With r2SCAN+D3(BJ), we obtain for calcium cadmium iodide (Ca2CdI6) in P-31m an enthalpy of formation of -1.7 eV/atom.
With r2SCAN+SOC, we obtain for sodium indium chloride (Na2In3Cl5) in C2/m an enthalpy of formation of -1.4 eV/atom.
Calculations on Ga4PBi3 in R3m with HSE06 (remark: doubtful: it includes the strain energy of another functional's geometry) yield an enthalpy of formation of -0.1 eV/atom.
With rVV10, we obtain for Bi2Sb2STe5 in R3m an enthalpy of formation of -0.2 eV/atom.
With RPA@r2SCAN, we obtain for intermetallic CaPdCu2 in R3m an enthalpy of formation of -0.2 eV/atom.
With r2SCAN, we obtain for Ta2Mo3 in Fmmm an enthalpy of formation of -0.1 eV/atom.
Calculations on quaternary Heusler MnCoNiSn with HSE06 yield an enthalpy of formation of -0.4 eV/atom.
Calculations on Y2MnV3Al4C2 in Fmmm with PBEsol (remark: not the ground state) yield an enthalpy of formation of -0.3 eV/atom.
Calculations on Mg2Sb2S4BrCl in Cm with PBEsol yield an enthalpy of formation of -1.0 eV/atom.
Calculations on La2S2HF in P-6m2 with PBEsol yield an enthalpy of formation of -2.4 eV/atom.
With r2SCAN, we obtain for Be2Cd2STe3 in P-4m2 an enthalpy of formation of -0.5 eV/atom.
Calculations on BiSb3Se6 in Pm with SCAN+rVV10 yield an enthalpy of formation of -0.3 eV/atom.
With r2SCAN, we obtain for TiSiC2 in P63mc an enthalpy of formation of -0.3 eV/atom.
With HSE06, we obtain for Ga5AlP4As2 in P3m1 (remark: doubtful: it includes the strain energy of another functional's geometry) an enthalpy of formation of -0.3 eV/atom.
With LDA, we obtain for TaNbO2Br4I2 in Cm (remark: doubtful: it includes the strain energy of another functional's geometry) an enthalpy of formation of -1.7 eV/atom.
With LDA, we obtain for Ga2AlBN4 in P-42m an enthalpy of formation of -1.0 eV/atom.
Calculations on Tl2CaF4 in I4/mmm with r2SCAN yield an enthalpy of formation of -2.8 eV/atom.
With HSE06, we obtain for SnSi4GeC4 in Cm an enthalpy of formation of 0.2 eV/atom.
With MACE-MPA-0 (machine-learned potential), we obtain for CoCuPt8 in Cmmm an enthalpy of formation of 0.0 eV/atom.
With PBEsol, we obtain for intermetallic RuCu in P4/nmm an enthalpy of formation of 0.2 eV/atom.
Calculations on SrMg6Ga2 in P4/mmm with HSE06 yield an enthalpy of formation of -0.2 eV/atom.
With PET-OMAD-S (machine-learned potential), we obtain for InB3N3As in P3m1 an enthalpy of formation of -0.1 eV/atom.
Calculations on intermetallic Mg2CdPt3Zn2 in Immm with SevenNet-0 (machine-learned potential) yield an enthalpy of formation of -0.6 eV/atom.
Calculations on Rh2CuGe in Fm-3m with r2SCAN yield an enthalpy of formation of -0.4 eV/atom.
Calculations on MgSc2GeN4 in I-42m with PET-OMat-S+D3(BJ) (machine-learned potential) yield an enthalpy of formation of -1.2 eV/atom.
With WC, we obtain for rubidium potassium calcium arsenide (RbKCa2As2) in P4mm (remark: doubtful: it includes the strain energy of another functional's geometry) an enthalpy of formation of -0.9 eV/atom.
Calculations on GaAlNP in P3m1 with SCAN+rVV10 yield an enthalpy of formation of -0.5 eV/atom.
With PET-OMAD-S (machine-learned potential), we obtain for MgZn3Se2Te2 in Cm an enthalpy of formation of -0.6 eV/atom.
Calculations on copper cadmium gallium selenide (CuCd2GaSe4) in I-4 with PET-MAD-S 1.6 (machine-learned potential) yield an enthalpy of formation of -0.7 eV/atom.
Calculations on intermetallic CoIn2 in I4/mcm with PBEsol yield an enthalpy of formation of 0.0 eV/atom.
With PET-OMat-S (machine-learned potential), we obtain for intermetallic La2Cu4ZnHg3 in C222 an enthalpy of formation of -0.2 eV/atom.
With r2SCAN+rVV10, we obtain for indium gallium aluminum nitride (InGa3Al2N6) in C222 (remark: doubtful: it includes the strain energy of another functional's geometry) an enthalpy of formation of -0.9 eV/atom.